Simulation summary

| formula | system | functional | remark | result |
|---|---|---|---|---|
| the reaction (CH3)2NNH2* → CH3N(CH2)NH2* + H* on Mo(110) | - | rev-vdW-DF2 | this method missed its lab check | intrinsic activation energy of the surface step, from the adsorbed reactant 0.50 eV; transition-state energy relative to the gas-phase reactant -1.28 eV |
| amorphous In-Ga-Zn-O (In:Ga:Zn = 2:2:1) | O atom (of a hydroxyl; neighbours Ga at 1.88 Å (which has 4 O), Ga at 1.96 Å (4 O); H at 0.991 Å; 0.99 Å from the defect) at interstitial H (charge +1; as a hydroxyl; nearest metals Ga at 2.4 Å, Ga at 2.4 Å, In at 2.9 Å, In at 3.1 Å and Ga at 3.1 Å) | LAK on r²SCAN geometries | such values missed their lab check; a learned potential made the glass | ¹⁷O quadrupolar coupling constant C_Q 6.60 MHz; electric-field-gradient (EFG) asymmetry η 0.80 |
| aqueous etch step in which H2O, aided by the H$_2$PO$_4$⁻ ion, breaks the Si-O bond of the SiO$_2$ model cluster Si(OH)F$_2$-OSiH$_3$ | 3 added explicit waters, c(etchant) = 1 mol/L, along the associative path | r²SCAN-D4/SMD//B3LYP-D4 | this method missed its lab check; in ωB97M-V/SMD it lies below a neighboring minimum, so is no barrier from that side | relative Gibbs energy of the third transition state (hydrogen transfer, 25 °C, separated reactants = 0) 21.5 kJ/mol |
| diamond cubic Si | ($\mathrm{Co_{i}}$ + $\mathrm{Ge_{Si}}$) complex, charge +1, spin 1, about C2v symmetry, nucleus: Si with 4 Si at 2.36 to 2.39 Å and 1 Co at 2.73 Å, 2.73 Å from the atom with the most spin | HSE06 | - | spin-up minus spin-down electron count in the atom's Voronoi cell -0.009 electrons; atomic s spin population ρ$_s$ (PAW sphere) 0.001 electrons; integrated p spin density inside the atomic PAW sphere -0.006 electrons; d-projected spin magnetization within the atom's PAW sphere 0.002 electrons |
| one Ir atom on a free-standing octahedral (1T) SnS$_2$ monolayer missing one S atom from its upper face | - | rev-vdW-DF2 on r²SCAN+rVV10 geometries | not checked against measurements | E$_b$ for penetration through the sheet, from the most stable site 2.69 eV |
| adsorbed IrH(PF$_3$)$_4$ on Ir(111) with preadsorbed O at 5.0 atoms/nm² | slab cell with a surface area of 1.61 nm² | rev-vdW-DF2 | - | q$_{ads}$ (Bader) -0.04 e; work function change upon adsorption, ΔΦ -0.20 eV; highest-frequency harmonic mode of the adsorbate 1987 cm^-1 |
| parallel-oriented MoS$_2$ bilayer during a lateral shift of its top layer from AbA BcB to AbA CaC stacking | at 2 GPa vertical pressure, sites listed from the bottom up, capitals for anions | rev-vdW-DF2 | the same calculation in r2SCAN+rVV10 missed its lab check; sensitive to the choice of valence shells | FK-model width of a shear domain boundary 2.90 nm |
| TiCp adsorbed on Al-terminated Al3Ti(110) | - | rev-vdW-DF2 | - | d$_{min}$(Ti–Al), adsorbate Ti to surface Al 2.65 Å; longest Ti-C bond length in the adsorbate 2.38 Å; longest carbon-carbon bond length in the adsorbate 1.43 Å |